First-principles data

H-terminated Ge(100)-(2×1) (one H per dimer atom), N atom (in C2H6N; bonded to 2 C, and to Ge of the surface) of the adsorbed product of the step Ge-H* + SiMe3(NMe2) → Ge-NMe2* + SiHMe3, adsorption density 0.78 nm⁻² by PBEsol ΔSCF on r2SCAN+rVV10 geometries (remark: the product may have lower forms) -> binding energy E<sub>b</sub> of the nitrogen 1s level with respect to the vacuum level of the surface without adsorbates (calibrated to one measured line) 402.59 eV
near-interfacial N-centered dangling bond (back-bond atoms: 2 Si) in a nitrided-SiO<sub>2</sub>-on-Si(110) structure, 0.3 Å into the amorphous SiO2 from interface 2, total charge 0, reaction: N• + H2 → N-H + H by r2SCAN + transition-state theory with a kT/h prefactor (remark: one path at one site in one model; the released atom ends up bonded, not free; not checked against measurements) -> log10 of the zero-point-energy-corrected forward reaction frequency in Hz (s⁻¹) at 125 °C 6.4, log10 of the zero-point-energy-corrected forward reaction frequency in Hz (s⁻¹) at 400 °C 9.3, base-10 logarithm of the reverse rate constant (s⁻¹) including zero-point energy at 125 °C -3.4, base-10 logarithm of the reverse rate constant (s⁻¹) including zero-point energy at 400 °C 3.5
CuAu-I ordered In<sub>0.5</sub>Ga<sub>0.5</sub>As (space group P-4m2, tetragonal), gallium-site ruthenium (RuGa), ordered phase of the alloy, minimum-energy defect configuration at each q by HSE06 hybrid DFT (remark: not checked against measurements) -> relaxation volume of the defect with charge +1, electron chemical potential at the VBM -3.7 Å3, relaxation volume (charge state +1, electron reservoir at the CBM) 12.9 Å3, change in formation energy per unit tensile biaxial strain in the (001) plane for charge state +1 with the Fermi level at the valence band maximum -14 meV/%, sensitivity of the formation energy to tensile strain along [100] of the tetragonal unit cell with transverse directions stress-free, charge state +1, E<sub>F</sub> = VBM -7 meV/%
rutile MgF<sub>2</sub>, magnesium-site tungsten (WMg), using elemental reference phases for the atomic chemical potentials by rev-vdW-DF2 with HSE06 band edges (remark: not checked against measurements) -> E<sub>form</sub> (E<sub>F</sub> at midgap) 6.85 eV, energetically most favorable charge state, Fermi level halfway between VBM and CBM 1 e
gas-phase reaction TiF4(NHMe2) → TiF4 + HNMe2 by a collision-limit estimate on PBE0-D3(BJ) (remark: not checked against measurements) -> upper bound on log10(k∞/s⁻¹) at 200 °C 8.4, upper bound on log10(k∞/s⁻¹) at 300 °C 10.1, upper bound on log10(k∞/s⁻¹) at 400 °C 11.3
gas-phase dissociation NiPr2⁻ → NiPr⁻ + iPr, parent molecule: diisopropylaminyl radical by ωB97M-V//ωB97X-D3(BJ) (remark: not checked against measurements) -> 0 K dissociation energy 3.55 eV
Si-N bond breaking by H2O (H<sub>2</sub>SO<sub>4</sub>-assisted, aqueous, Si3N4 cluster model Si(NHSiH<sub>3</sub>)<sub>2</sub>F-NHSiH<sub>3</sub>), explicit solvation by 3 extra waters, 1 molar etchant in preassociated form, associative channel by ωB97M-V/SMD//B3LYP-D4 (remark: this method missed its lab check; ωB97M-V's Si-N barriers are far below those from measured etch rates) -> gas-phase electronic component of the free-energy barrier at 25 °C 128.3 kJ mol⁻¹, continuum solvation contribution to the Gibbs energy of activation at 25 °C -55.7 kJ mol⁻¹, zero-point energy contribution to the Gibbs free energy of activation at 25 °C -6.1 kJ mol⁻¹, ΔH‡_thermal (25 °C, excl. ZPE) -4.2 kJ mol⁻¹, entropic component of the activation free energy (−TΔS, 25 °C) 7.2 kJ mol⁻¹
4-atom Pt cluster on the unpassivated (001) surface of β-Mo<sub>2</sub>N-type tetragonal W<sub>2</sub>N, best structure from the search, no reaction with the substrate by r2SCAN+rVV10 (remark: this method missed its lab check; rests on an intact structure that is metastable against reacting with the surface; the slab's magnetism may be an artefact; the surface is metastable, as it has a lower form) -> cluster binding energy per atom vs. separated adatoms on the surface (positive = bound) -0.16 eV, binding energy of one atom to the rest of the adsorbed cluster, relative to an isolated adatom (positive if bound) 0.20 eV, ΔE per atom relative to bulk metal -0.32 eV, energy released per atom on forming the adsorbed cluster from free gas-phase atoms (positive if exothermic) 6.43 eV, E_2 + E_2 − E<sub>N</sub> (adsorbed clusters, N the total number of atoms) 2.03 eV
amorphous Si<sub>3</sub>N<sub>4</sub> film surface with NH<sub>2</sub> and NH site densities of 4.3 and 4.3 nm⁻², respectively, reaction N-H* + HfCp(NMe2)3 → N-Hf(C5H5)(NMe2)2* + HNMe2 (HfCp(NMe2)3 = (cyclopentadienyl)tris(dimethylamido)hafnium) at a full inhibitor layer of benzenethiol (bound by PhSH + NH2* → C6H5S* + NH3; 3.4 per nm²), A = 1.16 nm² per cell by ωB97M-V//r2SCAN+rVV10 (remark: not checked against measurements; from a constrained structure, not a true saddle; its edge-sharing tetrahedra may be unusually reactive; one patch of a glass that a learned potential made; the slab has a lower form) -> E<sub>TS</sub> − E(separated reactants) 6.12 eV, barrier height measured from the adsorbed state 7.01 eV, transition-state energy difference between the inhibited and uninhibited surfaces (inhibited − uninhibited, each at its best site) 6.66 eV
[1-100](11-23) STGB of hcp Zr by RPBE (remark: not checked against measurements; a lower structure may exist; may depend on the cell's size; the boundary is a wide layer) -> work of separation (W<sub>sep</sub>) 2.64 J m⁻²
amorphous InGaO_x (In/Ga = 1/1), In atom (bonded to 5 O; 3.15 Å from the defect) at interstitial H (charge -1; as a hydroxyl; nearest metals Ga at 2.6 Å, In at 2.6 Å, In at 2.6 Å, In at 2.7 Å and In at 3.2 Å) by HSE06 on r2SCAN geometries (remark: such values missed their lab check, which had only other elements; a learned potential made the glass; it may ionize in a larger cell; metals trap two of the electrons, and in HSE06 such forms are almost never as stable as charge +1) -> ¹¹⁵In NQCC (C_Q) 337 MHz
amorphous In-Ga oxide (In:Ga = 3:1), O atom (bonded to 4 In; to 3 In without the defect; 3.65 Å from the defect) at interstitial H (charge -1; as a hydroxyl; nearest metals Ga at 2.5 Å, In at 2.6 Å, In at 2.9 Å, Ga at 3.0 Å and In at 3.1 Å) by r2SCAN meta-GGA (remark: not checked against measurements; a learned potential made the glass; metals trap two of the electrons, and in HSE06 such forms are almost never as stable as charge +1; without the cell's charged background, about 0.2 eV higher per unit of positive charge; with the core hole its sign may differ) -> initial-state O 1s core-level binding energy shift relative to the O average in the defect-free film 0.00 eV, initial-state ΔBE(O 1s) vs. the same atom without the defect 0.49 eV
vapor-phase elimination of atomic F from ClF<sub>5</sub> to give ClF<sub>4</sub> by B2GP-PLYP-D3(BJ)//ωB97X-D3(BJ) (remark: not checked against measurements) -> bond dissociation energy at 0 K 1.61 eV
InSb (space group F-43m) by RPBE -> unit cell dimension a 6.716 Å [experiment: a = 6.479 Å (cubic)]
single absorbed water molecule in amorphous In<sub>2</sub>O<sub>3</sub> (as H2O or 2 OH), at a site beside a void where it rests at charge 0 as two hydroxyls, with O bonded to In at 2.16 Å, In at 2.29 Å, In at 2.31 Å, and O bonded to In at 2.12 Å, In at 2.24 Å, In at 2.63 Å by HISS (remark: a learned potential made the glass; not checked against measurements, and a related check on crystals missed; one site in one model) -> E<sub>2OH</sub> − E<sub>molecule</sub> -0.76 eV
Si<sub>2</sub>N<sub>2</sub>O with an amorphous structure, one Kr atom, energetically preferred site in one glass model, centered 2.52 Å from the nearest atom of the unperturbed network, closest approach Kr–O at 2.74 Å by r2SCAN on r2SCAN+rVV10 geometries (remark: not checked against measurements; a learned potential made the glass) -> insertion energy (from the gas phase, negative when bound) 1.34 eV
pristine W(110), reaction Si2Cl6 → Si(SiCl3)Cl2* + Cl* at a full inhibitor layer of butanethiol (bound by BuSH → C4H9* + S* + ½ H2; 2.7 per nm²), less one molecule per cell,, A = 1.48 nm² per cell by r2SCAN+rVV10 (remark: not checked against measurements) -> reaction energy with the products still adsorbed, referenced to the separated reactants -2.37 eV
AlAs, aluminum-site gallium (GaAl), neutral charge state, defect density 1×10²⁰ cm⁻³ by PBEsol (partly with r2SCAN force constants) + T-matrix and Boltzmann transport (remark: the same calculation in r2SCAN missed its lab check) -> lattice thermal conductivity at 300 K with a boundary scattering length of 20 nm 7.42 W/mK, lattice thermal conductivity at 300 K with a boundary scattering length of 100 nm 17.1 W/mK, lattice thermal conductivity at 300 K with a boundary scattering length of 1000 nm 33.5 W/mK
MgO, interstitial aluminum (Al<sub>i</sub>), using elemental reference phases for the atomic chemical potentials by rev-vdW-DF2 with HSE06 band edges (remark: a lower state may be missing; an unsure finite-size correction; not checked against measurements) -> E<sub>form</sub> (E<sub>F</sub> at midgap) 6.08 eV, energetically most favorable charge state, Fermi level halfway between VBM and CBM 3 e
atomic H adsorbed on amorphous SiO2 with 4.1 F per nm², 0.69/nm² coverage by r2SCAN+rVV10 (remark: distant slab atoms move, so it may depend on the cell's size; one small patch, and a learned potential made the glass; the surface is metastable, as it has a lower form; a bond of the surface opens) -> Bader charge on the adsorbate (net, positive for electron loss) 0.64 e, VL shift upon adsorption -0.16 eV, unsigned net spin moment of the adsorbate by Hirshfeld population analysis 0.00 μ_B
Mo-on-Mo(110) thermal ALD with H<sub>2</sub> dosed after Mo((CH<sub>3</sub>)<sub>3</sub>CN)2(N(CH<sub>3</sub>)<sub>2</sub>)2, doses: 10 Pa for 2 s then 100 Pa for 10 s, with 5 s purges by a mean-field microkinetic model on rev-vdW-DF2 (worse than guessing on published processes) (remark: this model missed its lab check; the model has no sink for the precursor's carbon, so any that stays limits growth; no growth of Mo, with solid MoC favoured; that may be false, as this functional puts deposition too far uphill) -> net Mo loading per cycle at T = 100 °C 0.00 atoms/nm², net Mo loading per cycle at T = 200 °C 0.00 atoms/nm², net Mo loading per cycle at T = 300 °C 0.00 atoms/nm², net Mo loading per cycle at T = 400 °C 0.00 atoms/nm²
H at the coincidence interface of Al(111) with Al2-terminated α-Al2O3(0001), solute coverage 1 atom per 0.83 nm², 3:1 coincidence cell, 30° rotation, Al<sub>2</sub>O<sub>3</sub> strained 2.8% and 2.8% by DFT (PBEsol) (remark: not checked against measurements; an idealized interface, with no sites tried inside the Al2O3; the interface's composition is only metastable) -> segregation energy from interstitial solution in bulk aluminum to the energetically most favourable site (negative if bound) -0.56 eV
gas-phase reaction CuHCl⁻ → CuH + Cl⁻ by ωB97M-V//ωB97X-D3(BJ) (remark: not checked against measurements; the double hybrid and the other functionals disagree) -> 0 K dissociation energy 2.34 eV
V_O defect in amorphous Ga-Zn oxide, Ga/Zn = 2/1, mean value over the sites by HSE06 hybrid DFT (remark: a learned potential made the glass; not checked against measurements; in r2SCAN it would probably ionise first at most sites; a larger cell would probably lower r2SCAN's barrier at some sites) -> lowest single-hop barrier, charge 0, vacancy moving 1.84 eV